First-principles data

bare (0001) face of ruthenium, reaction HBpin → C6H12BO2* + H* (by C-H scission; HBpin = pinacolborane), 1.01 nm² cell, gas at 10 Pa by transition-state theory on optB88-vdW//r2SCAN+rVV10 (remark: r2SCAN+rVV10 missed its lab check on sticking probabilities; other bonds change too; with estimated vibrations) -> log10 of the site-normalised net rate (s⁻¹) at 150 °C, parallel reactions not considered 4.4, log10 of the site-normalised net rate (s⁻¹) at 250 °C, parallel reactions not considered 4.3, log10 of the site-normalised net rate (s⁻¹) at 350 °C, parallel reactions not considered 4.3, log10 of the site-normalised net rate (s⁻¹) at 450 °C, parallel reactions not considered 4.2